First-principles data

Crystal & Space group & Case & Functional & Phonon frequency at 50% of cumulative κ$_{lat}$ (grain size 100 nm) [cm-1] & Phonon frequency at 90% of cumulative κ$_{lat}$ (grain size 100 nm) [cm-1] \\
\hline
IrPt$_2$O$_6$ & C2/m, No. 12 & 300 K & r2SCAN+rVV10 & 135 & 227 \\
Al$_4$SrO$_7$ & Pmn2$_1$, No. 31 & 300 K & r2SCAN meta-GGA & 310 & 575 \\
Ti$_2$ZrO$_6$ & Cm, No. 8 & 300 K & r2SCAN meta-GGA & 102 & 440 \\
LaMnSbO6 & P312 & at 300 K & r2SCAN+U & 83 & 280 \\
MnCr2Se3S & Cm & at 600 K & r2SCAN meta-GGA & 69 & 138 \\
BaSb$_2$S$_4$ & P2$_1$/c, No. 14 & 300 K & r2SCAN+rVV10 & 27 & 84 \\
CdK$_6$O$_4$ & P6$_3$mc, No. 186 & 300 K & r2SCAN meta-GGA & 41 & 130 \\
Al$_2$ZnSiO$_6$ & C2/c, No. 15 & 300 K & r2SCAN meta-GGA & 82 & 362 \\
BiSiF$_7$ & P2$_1$, No. 4 & 300 K & r2SCAN meta-GGA & 51 & 513 \\
CrAlGeO$_6$ & P4$_2$nm, No. 102 & 300 K & r2SCAN+U & 135 & 340 \\
RhNaRb$_2$Cl$_6$ & P$\bar{3}$m1, No. 164 & 300 K & r2SCAN+rVV10 & 35 & 134 \\
Al$_5$O$_3$N$_3$ & Pmm2, No. 25 & 600 K & r2SCAN meta-GGA & 201 & 444 \\
CaTeO$_4$ & Pbcn, No. 60 & 600 K & r2SCAN meta-GGA & 67 & 238 \\
SnTiHfO$_6$ & P4$_2$nm, No. 102 & 300 K & r2SCAN meta-GGA & 97 & 253 \\
H-NdBO$_3$ & - & 300 K & r2SCAN meta-GGA & 66 & 189 \\
AuPdTeO$_6$ & C2/c, No. 15 & 600 K & r2SCAN meta-GGA & 72 & 183 \\
ZrBaN$_2$ & P4/nmm, No. 129 & 600 K & r2SCAN meta-GGA & 127 & 519 \\
monoclinic WCdSr$_2$O$_6$ & - & 300 K & r2SCAN meta-GGA & 62 & 252 \\
CeSI & Pbca, No. 61 & 600 K & r2SCAN+rVV10 & 45 & 214 \\
CrSmTeO$_6$ & P$\bar{3}$1c, No. 163 & 300 K & r2SCAN+U & 89 & 327 \\
Hf$_2$MnBa$_3$O$_9$ & P$\bar{3}$m1, No. 164 & 600 K & r2SCAN+U & 82 & 318 \\
SrAl2As2 & R-3m & at 600 K & r2SCAN+rVV10 & 87 & 145 \\
Sr2PN3 & Cmce & at 600 K & r2SCAN meta-GGA & 78 & 476 \\
AlBiSr$_2$Se$_5$ & Cmc2$_1$, No. 36 & 600 K & r2SCAN+rVV10 & 39 & 141 \\